Calculated properties

rhombohedral Mg3Zn2S3Se2 [R3m, rhombohedral], fixed Cd3Zn2S3Se2 cell / r2SCAN (remark: without LO-TO splitting) / maximum zone-center phonon frequency (no LO-TO splitting): 364 1/cm